DFT-r2SCAN gives NbHfCAs (No. 187) an interband imaginary permittivity ε″ at 0.5 eV of 52, an interband imaginary permittivity ε″ at 0.75 eV of 40, an interband imaginary permittivity ε″ at 1 eV of 42, an interband imaginary permittivity ε″ at 1.25 eV of 36, an interband imaginary permittivity ε″ at 1.5 eV of 31 and an interband imaginary permittivity ε″ at 2 eV of 19.
DFT-r2SCAN gives Ga2PdTm (No. 63) an interband imaginary permittivity ε″ at 3 eV of 11 and an interband imaginary permittivity ε″ at 5 eV of 10.
DFT-r2SCAN gives InPd4Ta (No. 12) an interband imaginary permittivity ε″ at 3 eV of 19 and an interband imaginary permittivity ε″ at 5 eV of 7.9.
r2SCAN+rVV10 gives Bi3Pt (No. 11) an interband imaginary permittivity ε″ at 0.5 eV of 65, an interband imaginary permittivity ε″ at 0.75 eV of 52, an interband imaginary permittivity ε″ at 1 eV of 43, an interband imaginary permittivity ε″ at 1.25 eV of 39, an interband imaginary permittivity ε″ at 1.5 eV of 34 and an interband imaginary permittivity ε″ at 2 eV of 23.